At the LMBJ level, rhombohedral ordered Ge0.5Si0.5C (space group R3m, No. 160) (external pressure of 20 GPa) shows a calculated smallest direct gap of 2.653 eV.

According to r2SCAN, orthorhombic ordered BaZn2Al0.5Ga0.5Pb (space group Amm2, No. 38) has a volume of 25 Å³/atom.

According to PBEsol, tetragonal ordered Sc0.2Ga0.8N (space group I-4m2, No. 119) has a hole mass (harmonic mean over directions) of 0.728 m_e, a shear modulus (Hill average) of 74.63 GPa, a Young's modulus (Hill average) of 196.3 GPa, an elastic constant C11 of 328.6 GPa and an elastic constant C12 of 59.76 GPa.

According to HSE06, ilmenite-type MnNiO3 (space group R-3, No. 148) ((0001) in-plane biaxial strain of -2%) has a net moment of 0.2 μB/atom. As measured, unstrained MnNiO3 (R-3) has a saturation moment per atom of 0.152 μB (0 K).

At the LDA level, chalcopyrite CuGaS2 (space group I-42d, No. 122) shows a calculated band gap of 0.9 eV. Experimentally, it has a band gap of 2.43 eV (chalcopyrite, direct).

At the r2SCAN level, monoclinic ordered AgGaSe0.5S0.5Te (space group C2, No. 5) ((001) in-plane biaxial strain of +1%) (remark: without LO-TO splitting) shows a top optical phonon of 313 cm-1.

According to PET-OMat-S (machine-learned potential), TiNbAl2 (space group P4/mmm) has a bulk modulus of 130 GPa.

According to DD-r2SCANH, Ti3GeO8 (space group C2/m) has a calculated band gap of 3.3 eV.

According to r2SCAN+D3(BJ), rhombohedral MoS4Ti (space group R3m, No. 160) (-2.4% uniaxial deformation along [1-100], cell otherwise fixed) (remark: without LO-TO splitting) has a top optical phonon of 463 cm-1.

At the rVV10 level, ZrPt2Se6 (space group P-3m1) shows a bulk modulus of 45 GPa.

At the PBEsol level, tetragonal AgCs5O2Te (space group P4/mmm, No. 123) (remark: doubtful) shows a hole mass (harmonic mean over directions) of 1.602 m_e.

According to HSE06, hexagonal GeIrNb (space group P-6m2, No. 187) has an energy of formation of -0.7 eV/atom.

At the HSE06 level, pyrite-type O2Sn (space group Pa-3, No. 205) (uniaxial strain ε = +0.5% along [111]) shows a lowest optical phonon at the zone centre (negative if imaginary) of 115.3 cm⁻¹.

At the rev-vdW-DF2 level, tetragonal Mo2RhTi3 (space group P4/mmm, No. 123) shows a volume of 15 Å³/atom.

At the r2SCAN level, orthorhombic ordered BaSe0.25Te0.75 (space group Pmmm, No. 47) (external pressure of 4.5 GPa) shows a volume of 38 Å³/atom.

According to r2SCAN+SOC, tetragonal BeHgTe4Zn2 (space group P-42m, No. 111) has a volume of 28 Å³/atom.

At the r2SCAN+D4+SOC level, trigonal ordered Ba0.5Sr0.5CuP (space group P-3m1, No. 164) shows a density of states within about 0.2 eV of the Fermi level of 0.136 states/eV per atom.

According to PET-MAD-S 1.6 (machine-learned potential), tetragonal ordered ZnS0.25Se0.5Te0.25 (space group P-4m2, No. 115) has a lowest optical phonon at the zone centre (negative if imaginary) of 57.35 cm⁻¹, a mean lattice thermal conductivity at 300 K of 12.75 W/(m K), a lattice thermal conductivity across the c axis at 300 K of 14.02 W/(m K), a lattice thermal conductivity along the c axis at 300 K of 10.20 W/(m K) and a mean lattice thermal conductivity at 300 K with a single isotope of each element of 13.31 W/(m K).

At the AM05 level, orthorhombic AuPd2Zn (space group Cmmm, No. 65) shows a calculated band gap of 0.0 eV.

At the r2SCAN level, monoclinic AlAs4BGaIn (space group Pm, No. 6) shows a lattice constant a of 5.658 Å, a lattice constant b of 3.896 Å, a lattice constant c of 7.834 Å, a density of 5.019 g/cm³, a mean distance to the nearest neighbour of 2.303 Å and a β of the conventional cell of 90.05 °.

At the MACE-MPA-0 (machine-learned potential) level, tetragonal Br2K2ORb2 (space group I4/mmm, No. 139) shows a lowest optical phonon at the zone centre (negative if imaginary) of 42.85 cm⁻¹.

At the r2SCAN level, trigonal Se2TaTe2W (space group P3m1, No. 156) ((0001) in-plane biaxial strain of +0.5%) shows a calculated band gap of 0.0 eV.

At the r2SCAN level, CsTlSe (space group C2/m) (remark: doubtful) shows a hole mass (harmonic mean over directions) of 2.244 m_e.

At the HSE06 level, hexagonal GaKSi (space group P63/mmc, No. 194) shows a density of 2.763 g/cm³, a mean distance to the nearest neighbour of 2.818 Å, a lattice constant a of 4.164 Å, a lattice constant c of 10.96 Å and a mean distance from the K site to its 12 nearest neighbours of 3.646 Å.